DFT results

At the HSE06 on r²SCAN geometries level, an O atom (bonded to 1 In, 1 Ga and 1 Zn at 1.83 to 2.30 Å) in amorphous InGaZnO4 of low density (5.24 g/cm³) (defect-free, quenched sample 5) (remark: such values missed their lab check; a learned potential made the glass) shows an electric quadrupole coupling constant C_Q of the O-17 nucleus of 4.54 MHz.
According to optB88-vdW//rev-vdW-DF2, the reaction Ru(CH2CHCHCH2)(PhEt)* → Ru(CH2CHCHCH2)* + PhEt* on Ru(0001) precovered with 1.3 PhEt per nm² (1.59 nm² cell, PhEt: ethylbenzene) (remark: the same calculation in rev-vdW-DF2 missed its lab check on clean surfaces' barriers; an earlier saddle may be higher) has a transition-state energy relative to the adsorbed reactant of 0.06 eV and a saddle-point energy with respect to the gaseous reactant of -2.60 eV.
According to ωB97M-V/SMD//B3LYP-D4, the fifth intermediate in the aqueous cleavage of the Si-N bond of Si(NH2)2F-N(SiH3)2 (a cluster model of silicon nitride) by water (helped by H3PO4) (3 further explicit waters, etchant at 1 mol/L, associative path; at this point: adduct) has a bond order (Wiberg) of the Si–N linkage to the departing fragment of 0.60, a charge of the central Si in Knizia's intrinsic atomic orbital scheme of 1.79 e and an IAO-derived partial atomic charge on the N being displaced of -1.32 e.
According to r²SCAN+rVV10 on rescaled PBEsol geometries, the (5 5 7) facet of copper in Fm-3m (vicinal to (111), no surface reconstruction) (remark: not checked against measurements) has a surface energy per unit area of 1.97 J/m². When Cu (Fm-3m) is measured, the mean surface energy is 1.72 J/m² (at melting point).
At the RPBE//rev-vdW-DF2 level, the reaction 2 Ir(s) + B2H6(g) → 2 IrB(s) + 3 H2(g) (remark: not checked against measurements) shows an electronic contribution to the reaction energy of -0.65 eV, a ΔrG at 200 °C, pi = 1 bar for every gas of -2.02 eV, a ΔrG at 300 °C, pi = 1 bar for every gas of -2.23 eV and a ΔrG at 400 °C, pi = 1 bar for every gas of -2.45 eV.
According to ωB97M-V//ωB97X-D3(BJ), the gas-phase dissociative ionization e⁻ + ZrMeCl → ZrMe⁺ + Cl + 2 e⁻ (remark: not checked against measurements; a ground state's spin is unsure) has a 0 K thermochemical threshold energy of 11.36 eV.
At the r²SCAN+rVV10 level, an N atom (in C9H24N3Zr; bonded to 2 C and Zr, and to Zr of the surface; one of 2 alike) of the adsorbed product of the step O-H* + Zr(NEtMe)4 → O-Zr(NEtMe)3* + HNEtMe on OH-terminated m-ZrO₂(-111) (4.5 bridging OH nm⁻²) (surface concentration Γ = 0.75 nm⁻²) (remark: the product may have lower forms) shows a bond distance R(N–C) of 1.47 angstrom, a bond distance R(N–Zr) of 2.18 angstrom, an adsorbate–substrate bond distance d(N–Zr) of 2.55 angstrom and a height above the topmost non-hydrogen atom of the adsorbate-free surface of 1.1 angstrom.
At the transition-state theory on ωB97M-V//r²SCAN+rVV10 level, the reaction O-H* + MoO2Cl2 → O-MoO2Cl* + HCl at a full inhibitor layer of hexafluoroacetylacetone (enol) (bound by Hhfac + OH* → C5HO2F6* + H2O; 2.7 per nm²) on a-Al₂O₃ (7.2 OH/nm²) (A = 1.11 nm², P = 10 Pa) (remark: not checked against measurements; one patch of a glass that a learned potential made; the slab has a lower form; with estimated vibrations) shows an Arrhenius activation energy for reaction from the adsorbed state (400 °C) of 1.03 eV, a log k (base 10, k in s⁻¹) for the surface reaction from the adsorbed state at 400 °C of 3.9, a log10(k_rev/s⁻¹) at 400 °C of 8.2 and a log10 of the probability of reaction per gas-surface collision at 400 °C of -10.1.
At the HSE06 ΔSCF on r²SCAN+rVV10 geometries level, a Cl atom (bonded to H, and to Hf of the surface; donating an H bond to O) of intact adsorbed HCl on hydroxyl-covered monoclinic HfO₂(-111) with OH densities of 2.3 nm⁻² (terminal) and 2.3 nm⁻² (bridging) (surface concentration Γ = 0.76 nm⁻²) (remark: not checked against measurements; at best metastable, as a reacted form is lower) shows a Cl 2p3/2 binding energy minus that of Cl bonded to H in gaseous HCl of -1.80 eV.
At the r²SCAN+rVV10 level, one K atom on unsupported 1H-MoS₂ monolayer with three S columns removed around a single ring (at the site where it adsorbs) shows a Bader charge on the K atom of 0.88 e, a Hirshfeld moment on K of 0.00 μB, a total magnetization of 1 μB, a shortest K–S interatomic distance of 3.35 angstrom and a shortest K–Mo interatomic distance of 3.63 angstrom.
According to r2SCAN meta-GGA, an O atom (of a hydroxyl; neighbours In at 2.13 Å (which has 5 O), In at 2.13 Å (6 O), In at 2.53 Å (3 O); H at 1.005 Å; 1.0 Å from the defect) at interstitial H (charge -1; as a hydroxyl; nearest metals In at 2.6 Å, In at 2.6 Å, Ga at 2.6 Å, In at 3.0 Å and In at 3.1 Å) in a-In–Ga–Zn–O with cation ratio In:Ga:Zn = 2:1:1 (remark: such values missed their lab check; a learned potential made the glass; it may ionize in a larger cell; metals trap two of the electrons, and in HSE06 such forms are almost never as stable as charge +1; includes a lasting rearrangement of the glass) has an electric quadrupole coupling constant C_Q of the O-17 nucleus of -3.92 MHz and a ηQ of 0.42.
At the DFT-LDA level, polar orthorhombic (Pca21) HfO₂ with Sc on 12.5% of the cation sites and Ta on 12.5% of the cation sites (stress-free, one Hf₂₄Sc₄Ta₄O₆₄ SQS, homogeneous ferroelectric reversal along the tetragonal-mediated path) (remark: not checked against measurements; the tetragonal structure is distorted) shows a polarisation switching barrier of 81.7 meV per formula unit, a total energy change on polarization reversal with the dopant configuration frozen of -0.5 meV per formula unit and a Ps along c (ΔP/2) of 57.8 μC cm⁻².
At the harmonic transition-state theory on optB88-vdW//rev-vdW-DF2 level, the reaction CHCHO* → HCO* + CH* on W(110) (remark: the same calculation in rev-vdW-DF2 missed its lab check on barriers) shows a log10 k_fwd (s⁻¹) at 200 °C of 6.9, a log10 k_fwd (s⁻¹) at 300 °C of 8.0, a log10 k_fwd (s⁻¹) at 400 °C of 8.7 and a log10 of the reverse rate constant in s⁻¹ at 300 °C, per site at unit coverages of -0.3.
At the HSE06 hybrid DFT level, Y_Si in α-quartz silicon dioxide (global-minimum configuration found for each charge state) (remark: the supercell may bias an open shell's anisotropy; not checked against measurements) shows a minimum principal component of the elastic dipole tensor for q = 0 (positive = expansive) of -3.6 eV, a middle principal value of the elastic dipole tensor Pij at q = 0 (positive = expands the crystal) of 2.7 eV and a largest eigenvalue of the defect force-dipole tensor at charge 0 (positive when the defect expands the lattice) of 13.1 eV.
According to optB88-vdW//rev-vdW-DF2, CH₂CHCC adsorbed on Si-terminated PtSi(011) (axes b < a < c) (remark: the same calculation in rev-vdW-DF2 missed its lab check; the surface itself rearranges) has a formation energy relative to CH₄(g) and H₂(g) of 5.27 eV.
At the LAK level, lanthanum on titanium's site in a stack of monoclinic ZrO₂(010) sandwiched between TiN(001) electrodes with 5.5 more oxygen atoms per nm² (at interface 1 in the electrode's terminating plane, bound to 5 N + 1 O, defect density 9.2×10¹³ per cm²) (remark: one site in one model; only its sign was checked against measurements) shows a shift in electron barrier height (positive if the EWF increases) of 0.04 eV.
According to rev-vdW-DF2, the transition state for diffusion of O into the Al-terminated θ-CuAl2(001) surface (the most weakly bound atom of an adsorbed layer of 9.6 O atoms/nm² (7 per cell), with the others left on the surface, between its most stable site up to 2.15 Å deep and that 2.15 to 5 Å deep) (remark: the layer reconstructs the surface, and other reconstructions may be lower; a whole plane shifted sideways, so it may depend on the slab's size) has an O vibrational frequency (lower of two transverse modes, frozen lattice) of 380 1/cm and a larger of the two oxygen normal-mode frequencies transverse to the reaction path with the host immobilized of 523 1/cm.
According to ωB97M-V//ωB97X-D3(BJ), the gas-phase dissociation BMe2(OMe) → BMe(OMe) + CH3 (remark: not checked against measurements) has a BDE(0 K) of 4.44 eV.
According to LAK, ZrBeSi in P6₃/mmc (r2SCAN lattice parameters and atomic positions) has a (ρ₀λ)_a, constant mean free path of 43.7 ×10⁻¹⁶ Ω m², a ρ₀λ product along c (constant mean free path approximation) of 41.5 ×10⁻¹⁶ Ω m² and a resistivity × mean free path (constant MFP, based on direction-averaged conductivity) of 43.0 ×10⁻¹⁶ Ω m².
At the r²SCAN+rVV10 level, a rutile TiO₂ supercell of 8 formula units with 1 Ti replaced by Be and another 1 Be added interstitially (lowest-energy config. found, stress = 0, SG P1, ideal rutile axes, a ≤ b) (remark: not checked against measurements; the rutile cell is partly reconstructed) shows a unit-cell edge length a of 4.581 angstrom, a lattice constant b of 4.665 angstrom, a lattice parameter c of 2.916 angstrom, a unit-cell volume per formula unit (V/Z) of 31.15 Å³ and a maximum deviation from 90° of the angles between lattice vectors of 0.3 degrees.
At the DFT (PBEsol) level, polar orthorhombic (Pca2_1) ZrO₂, Gd on 12.5% of cation sites, Ge on 6.25% of cation sites, compensating O vacancies on 3.12% of O sites (no applied stress, random alloy modelled by one Zr₂₆Gd₄Ge₂O₆₂ SQS, single-domain, axis convention: 1 the longest axis, 3 parallel to P on the fluorite-referenced branch) (remark: not checked against measurements; the polar phase is strongly distorted) shows an elastic constant C44 of 56 GPa, an elastic constant C55 of 56 GPa and an elastic constant C66 of 77 GPa.
At the r²SCAN molecular dynamics level, the recoil ejection of SiF2 from the surface of clean Si(100)-p(2×2) buckled-dimer surface after addition of 10.2 F atoms per nm² (1.18 nm² cell, 0 K, initial velocity along the outward normal given to the whole SiF₂ unit, which is anchored by 2 Si-Si bonds and whose Si sits 1.49 Å below the top atom) (remark: this method missed its lab check on differences between elements' cohesive energies; may be off, as the trajectory didn't conserve energy well; the threshold for a recoil of one of its atoms alone could be quite different) shows a minimum recoil energy for ejection of 5.15 eV and a recoil-threshold to frozen-atom-removal energy ratio of 1.49.
According to PBE0-D3(BJ)/SMD//B3LYP-D4 with no outer waters and a literature proton hydration energy, the formation of [MoO₃(O₂)]²⁻(aq) and H⁺(aq) from [MoO₂(O₂)(OH)]⁻(aq) (ligand, in any protonation state: peroxide) (remark: the same calculation in ωB97M-V/SMD missed its lab check; the method's mean absolute error on like measurements is 4.1 log units) has a negative base-10 logarithm of the acid dissociation constant at 25 °C of 13.2.
According to rev-vdW-DF2, the reaction CH3CH2CH3* → CH3CH2CH2* + H* on Si-terminated tetragonal WSi2(112) has a C-H separation at the saddle point for the dissociating bond of 1.45 angstrom, a ν‡ (magnitude of the imaginary frequency, fixed slab) of 1376 1/cm, a transition-state net Bader charge of the adsorbate of -0.37 e and a change in forward activation energy on including zero-point energy of -0.14 eV.
According to r²SCAN+rVV10 on rescaled rev-vdW-DF2 geometries, Ag-doped Nb(110) (one substitutional dopant, site 4.6 Å below the surface) (remark: the same calculation in rev-vdW-DF2 missed its lab check on pure metals) has an E_f(Ag_Nb) with respect to solid Ag and Nb of 0.50 eV.
According to scalar-relativistic MP2, a single gas-phase pair of neutral K and Ge atoms (zero of energy at infinitely separated atoms, lowest electronic state obtained) (remark: not checked against measurements) has an interatomic potential at 1.8 Å of 5.444 eV, an interatomic potential at 2 Å of 2.750 eV, an interatomic potential at 2.2 Å of 0.776 eV, an interatomic potential at 2.4 Å of -0.435 eV and an interatomic potential at 2.6 Å of -1.087 eV.
According to r²SCAN+rVV10 on rescaled r²SCAN geometries, F trapped at a vacancy in Ti in P63/mmc (F next to 5 Ti, including the vacancy's formation, F taken from HF with release of H2) (remark: not checked against measurements) has a solution energy E_sol excluding zero-point energy of 0.53 eV and a ZPE-corrected solution energy (ZPE from r2SCAN) of 0.48 eV.
According to r²SCAN with a full core hole, an O atom (of a hydroxyl; neighbours Zn at 2.04 Å (which has 5 O), Zn at 2.10 Å (4 O), In at 2.32 Å (6 O); H at 0.970 Å; 0.97 Å from the defect) at interstitial H (charge +1; as a hydroxyl; nearest metals Zn at 2.4 Å, Zn at 2.4 Å, Zn at 2.4 Å, In at 2.5 Å and In at 2.7 Å) in amorphous In-Zn oxide (In:Zn = 1:3) (1 eV broadening, energy scale calibrated to ZnO's measured peak) (remark: such values missed their lab check; a learned potential made the glass) has an O K-edge onset energy (σ = 0.25 Mb) of 533.46 eV, an O K-edge absorption centroid position in the 528–548 eV window of 539.25 eV and a photon energy at the only peak of the oxygen K-edge X-ray absorption spectrum of 536.0 eV.
At the ωB97M-V/SMD//B3LYP-D4 level, the second transition state in the aqueous cleavage of the Ga-N bond of Ga(OH)2(H2O)-NHGa(OH)2(H2O) (a cluster model of GaN) by HBr (3 further explicit waters, etchant at 1 mol/L, its parts already together, a path on which the metal first binds the new group; at this point: Ga-N breaks) shows a bond order (Wiberg) of the Ga–N linkage to the departing fragment of 0.12, a charge of the central Ga in Knizia's intrinsic atomic orbital scheme of 1.14 e and an IAO-derived partial atomic charge on the N being displaced of -0.98 e.
At the optB88-vdW//rev-vdW-DF2 level, RhH(CO)₄* dissociation into RhH(CO)₃* and CO* on Rh(111) (remark: the same calculation in rev-vdW-DF2 missed its lab check; the barrier may be far too high, as the path may not begin at the reactant's lowest pose; it probably has a faster way to split) shows a saddle-point energy with respect to the gaseous reactant of -3.36 eV.
According to r2SCAN meta-GGA, Sb_C in 3C-carborundum has an antimony Bader net charge at a total defect charge of +1 of -1.68 e.
At the r²SCAN+rVV10//rev-vdW-DF2 level, the reaction SiHOC(CH3)(CHC(CH3)(O))* → SiOC(CH3)(CHC(CH3)(O))* + H* on Ir(111) (remark: the same calculation in rev-vdW-DF2 missed its lab check) shows a transition-state energy relative to the adsorbed reactant of 0.32 eV.